Simulation summary

Calculations on Al substituting for Nb in HfNbTe4 (P-3m1) (1 in 4) with HSE06+D3(BJ) (remark: doubtful: it includes the strain energy of another functional's geometry) yield a substitution energy of 0.75 eV.
Calculations on a substitutional Ge impurity at the As site ($\mathrm{Ge_{As}}$) (next to 2 Al and 2 In) in orthorhombic In$_{2}$AlAs$_{3}$ (indium aluminum arsenide) (C222$_{1}$) (sublattice concentration 1/12) with TPSS (remark: doubtful: it includes the strain energy of another functional's geometry) yield a substitution energy of 1.50 eV.
With r2SCAN meta-GGA, we obtain for a substitutional Cs impurity at the Rb site ($\mathrm{Cs_{Rb}}$) in orthorhombic RbKPtTe$_{2}$ (rubidium potassium platinum telluride) (Imm2) (sublattice concentration 1/8) a substitution energy of 0.03 eV.
With DFT (PBEsol), we obtain for Bi substituting for Si (next to 4 C) in Si2C (I-4m2) (1 in 20) a substitution energy of 3.94 eV.
Calculations on a substitutional Mo impurity at the Ti site ($\mathrm{Mo_{Ti}}$) (site 3 of 3) in tetragonal intermetallic Ti$_{5}$Ir$_{3}$ (P4/mmm) (sublattice concentration 1/20) with DFT (PBEsol) yield a substitution energy of 1.13 eV.
Calculations on a substitutional Mo impurity at the Te site ($\mathrm{Mo_{Te}}$) in trigonal In1 Si1 Te3 (P$\bar{3}$1m) (sublattice concentration 1/18) with HSE06 hybrid DFT (remark: doubtful: it includes the strain energy of another functional's geometry) yield a substitution energy of 3.26 eV.
With r2SCAN+SOC, we obtain for a substitutional Al impurity at the Zr site ($\mathrm{Al_{Zr}}$) in tetragonal Zr$_{2}$Si (zirconium silicide) (I4/mcm) (sublattice concentration 1/16) a substitution energy of 1.41 eV.
With r2SCAN+D4, we obtain for a substitutional Br impurity at the O site ($\mathrm{Br_{O}}$) (site 1 of 3) in orthorhombic Sr$_{2}$ZnO$_{3}$ (strontium zinc oxide) (Pnma) (sublattice concentration 1/24) a substitution energy of 4.43 eV.